Task: estimate the DD-PBE0 on HSE06 geometries result for Os_Ti in rutile (TiO2) (charge +2, spin 1, about C2h symmetry, nucleus: Ti with 6 O at 1.90 to 2.10 Å, 3.65 Å from the atom with the most spin, mean of 2 alike) (remark: hardly checked against measurements for such a metal).
Answer: ⁴⁷Ti isotropic hyperfine coupling constant -1.70 MHz and ⁴⁷Ti anisotropic hyperfine coupling b (A∥ = a + 2b) -0.30 MHz

Task: estimate the PBEsol on HSE06 geometries result for the Ti_Mg–Li_Mg pair in MgO (charge 0, spin 1/2, about Cs symmetry, nucleus: Ti with 6 O at 1.97 to 2.13 Å, part of the defect and with the most spin) (remark: transition-metal guests' couplings missed their lab check; much of the isotropic part may be the PAW potential's error; the orbital term is left out, and may be large).
Answer: ⁴⁷Ti isotropic hyperfine coupling constant 35.1 MHz